First-principles data

formula; symmetry; system; theory; remark; result
Ge1 S4 Sn1; -; 2D slab, uniaxial strain of +2% in the sheet plane, transverse to the shortest primitive vector, no Poisson relaxation; HSEsol; -; ionization potential 7.20 eV
Al1 In1 O3; R3m; -; PBE+D3(BJ); -; lowest optical phonon frequency at Γ (imaginary shown as negative) 179.8 cm⁻¹
Ge1 Pd1 Ru1 Si1; P2_1; -; WC; doubtful: it includes the strain energy of another functional's geometry; formation energy from the elements -0.48 eV per atom
Al2 Ga1 In2 Sb5; Imm2; -; PET-OMat-S (machine-learned potential); -; atomic volume 32.5 Å^3/atom